DFT results

crystal; case; functional; remark; binding energy (positive if bound) relative to 2 separate atoms of interstitial F 7.0 Å into the amorphous InGaZn4O7 (Fermi level at the CBM of amorphous InGaZn4O7) [eV]
O vacancy with 2 added F atoms near the amorphous Al₂O₃/amorphous InGaZn₄O₇ interface; distance from interface 1 into the amorphous InGaZn₄O₇: 6.4 Å; HSE; "one site in one model; not checked against measurements"; 0.70